[transition-state theory on r2SCAN+rVV10] clean Ge(111)-(2×2) with adatoms, reaction Si2H6(g) → Si2H5* + H* (dissociative adsorption; Si2H5 goes to the Ge rest atom and H to the Ge adatom) at an adatom and the nearest rest atom (bare Ge and bare Ge), surface cell area 1.66 nm² (remark: this method missed its lab check on barriers; a lower path may exist): base-10 logarithm of the per-site rate (s⁻¹, per free site) of barrier crossing from the gas at 1 Torr and 300 °C = -1.9, base-10 logarithm of the per-site rate (s⁻¹, per free site) of barrier crossing from the gas at 1 Torr and 400 °C = -1.3, base-10 logarithm of the per-site rate (s⁻¹, per free site) of barrier crossing from the gas at 1 Torr and 500 °C = -0.9, log k (base 10, s⁻¹) referenced to the adsorbed state, T = 300 °C = 4.9, log k (base 10, s⁻¹) referenced to the adsorbed state, T = 400 °C = 5.8, log k (base 10, s⁻¹) referenced to the adsorbed state, T = 500 °C = 6.5